formula	symmetry	case	method	remark	principal component of A(⁶⁷Zn) with the smallest absolute value [MHz]	middle ⁶⁷Zn A-tensor principal value (ordered by magnitude) [MHz]	⁶⁷Zn A-tensor principal value (largest by magnitude) [MHz]
wurtzite zinc monoxide	No. 186	substitutional silver on the zinc site, charge +1, spin 1, about Cs symmetry, nucleus: Zn with 4 O at 1.95 to 2.02 Å, 3.42 Å from the atom with the most spin, mean of 3 alike	hybrid DFT (HSE06)	the isotropic part lacks core polarization	-4.27	-4.72	-5.99